DFT results

wurtzite AlP (space group P63mc), neutral H interstitial, 36-atom cell, P-rich; DFT (LDA) (remark: doubtful: it includes the strain energy of another functional's geometry); formation energy E_f 1.80 eV
Li3GaAl2O6 (space group C2/m), neutral lithium-on-aluminum antisite defect (Li_Al), 36-atom simulation cell, with respect to the elemental phases; DFT-PBEsol; formation energy E_f 6.91 eV
TaNb2WO8 (space group P-1); DFT-PBEsol; density ρ 8.165 g/cm³; mean NN distance 2.001 Å; a 4.940 Å; unit cell dimension b 5.647 Å; c 5.692 Å; mean interatomic distance between niobium and its 6 nearest neighbouring atoms 2.052 Å
ordered TiPtGe0.5Si0.5 (space group P-4m2), substitutional arsenic impurity at the germanium site (As_Ge), on 1 of 4 sublattice sites; DFT-PBE; a 4.200 Å; c 5.953 Å; average distance from the impurity site to the 4 nearest atoms 2.610 Å; ΔV/V (per-atom volumes) 0.245 %